[vdW-DF-C09] FeB-type titanium monosilicide [Pnma, #62], (100) slab, 9.8 Å thick film (remark: doubtful: it includes the strain energy of another functional's geometry): surface formation energy = 2.82 J/m^2
[DFT (PBEsol)] monoclinic ordered Hf0.5Zr0.5O2 [P21/c, #14], (010) slab, 9.8 Å thick film (remark: doubtful: it includes the strain energy of another functional's geometry): surface formation energy = 1.27 J/m^2
[LAK] vacancy-ordered double perovskite rubidium hexachlorotellurate [Fm-3m, #225], (111) slab, 18.3 Å thick film (remark: doubtful: it includes the strain energy of another functional's geometry): surface formation energy = 0.11 J/m^2
[WC] A7 antimony, (0001) slab, 18.4 Å thick film (remark: doubtful: it includes the strain energy of another functional's geometry): surface formation energy = 0.27 J/m^2
[DFT (PBEsol)] β-gallium nitride, (110) slab, 9.5 Å thick film: surface formation energy = 1.95 J/m^2
[MACE-MPA-0 (machine-learned potential)] orthorhombic lanthanum orthoantimonate (LaSbO4) [Pbcn, #60], (100) slab, 8.1 Å thick film: surface formation energy = 1.25 J/m^2
[PET-MAD-S 1.6 (machine-learned potential)] Nb2Se3 [P21/m], (010) surface, 5.2 Å film: surface formation energy = 0.82 J/m^2
[DFT-LDA] fluorite calcium fluoride, (111) slab, 15.9 Å thick film (remark: doubtful: it includes the strain energy of another functional's geometry): surface formation energy = 0.63 J/m^2; vs measured: surface energy = 0.45 J/m² (fluorite, single crystal, (111) face, cleavage)
[DFT (r2SCAN)] trigonal ordered GaAs0.5Sb0.5 [P3m1, #156], (11-20) slab, 8.4 Å thick film: surface formation energy = 0.47 J/m^2
[MACE-MPA-0 (machine-learned potential)] trigonal Zn2MgCd3O6 [P31m, #157], (10-10) slab, 10.1 Å thick film: surface formation energy = 0.58 J/m^2
[DFT (PBEsol)] rhombohedral Zn3Cd2S4Se [R3m, #160], (11-20) slab, 5.9 Å thick film: surface formation energy = 0.45 J/m^2
[DFT-LDA] InGaPAs [R3m], (11-20) surface, 4.1 Å film: surface formation energy = 0.64 J/m^2
[DFT-LDA] L11 PtCo [R-3m, #166], (11-20) slab, 9.3 Å thick film (remark: doubtful: it includes the strain energy of another functional's geometry): surface formation energy = 2.81 J/m^2
[PET-OMat-S (machine-learned potential)] tetragonal ZnCo2Fe [P4/mmm, #123], (110) slab, 4.0 Å thick film: surface formation energy = 1.85 J/m^2
[revPBE] orthorhombic ordered Zr0.5Ti0.5N [Pmmn, #59], (100) slab, 9.3 Å thick film (remark: doubtful: it includes the strain energy of another functional's geometry): surface formation energy = 2.38 J/m^2
[DFT (PBE)] ScYN2 [P4/mmm], (110) surface, 9.5 Å film: surface formation energy = 0.90 J/m^2
[DFT (PBEsol)] NiZnSn2 [P-3m1], (11-20) surface, 4.2 Å film: surface formation energy = 0.98 J/m^2
[DFT (PBE)] InAlSb2 [P3m1], (11-20) surface, 9.1 Å film: surface formation energy = 0.36 J/m^2
[DFT (PBEsol)] monoclinic MoW2Si6 [C2/m, #12], (100) slab, 15.7 Å thick film (remark: doubtful: it includes the strain energy of another functional's geometry): surface formation energy = 2.82 J/m^2
[DFT (PBE)] orthorhombic SnVNb2 [Ama2, #40], (010) slab, 3.7 Å thick film: surface formation energy = 1.93 J/m^2
[DFT (r2SCAN)] Ba2CdAs2 [Cmc21], (100) surface, 9.1 Å film: surface formation energy = 0.78 J/m^2
[optB88-vdW] monoclinic Ir2B3 [C2/m, #12], (100) slab, 5.2 Å thick film (remark: doubtful: it includes the strain energy of another functional's geometry): surface formation energy = 1.94 J/m^2
[optB86b-vdW] Sn2SSe [R-3m], (11-20) surface, 6.2 Å film (remark: doubtful: it includes the strain energy of another functional's geometry): surface formation energy = 0.65 J/m^2
[PBE+D2] rock-salt scandium nitride [Fm-3m, #225], (110) slab, 11.1 Å thick film (remark: doubtful: it includes the strain energy of another functional's geometry): surface formation energy = 3.19 J/m^2
[MACE-MPA-0 (machine-learned potential)] trigonal Sr2BaO3 [P-3m1, #164], (10-10) slab, 9.6 Å thick film: surface formation energy = 1.20 J/m^2
[PET-OMat-S (machine-learned potential)] alpha-Ti [P63/mmc], (0001) surface, 18.6 Å film: surface formation energy = 1.72 J/m^2; vs measured: Ti (P63/mmc): mean surface energy = 1.7 J/m²
[DFT (PBEsol)] HfZr2N3 [P-3m1], (10-10) surface, 11.1 Å film: surface formation energy = 2.79 J/m^2
[SevenNet-l3i5 (machine-learned potential)] orthorhombic ordered Sn0.5Si0.5O2 [Cmmm, #65], (010) slab, 9.7 Å thick film: surface formation energy = 1.22 J/m^2
[PET-OMat-S (machine-learned potential)] Ti2CrN3 [Immm], (010) surface, 8.4 Å film: surface formation energy = 0.85 J/m^2
[DFT (PBEsol)] Ni2Cu3 [R-3m], (10-11) surface, 6.4 Å film: surface formation energy = 2.32 J/m^2
[DFT (PBE)] orthorhombic ordered Sn0.5Ge0.5Se [Cmc21, #36], (110) slab, 8.3 Å thick film: surface formation energy = 0.16 J/m^2
[DFT (PBE)] monoclinic ordered Zr0.5Ti0.5O2 [C2/m, #12], (100) slab, 5.1 Å thick film: surface formation energy = 1.05 J/m^2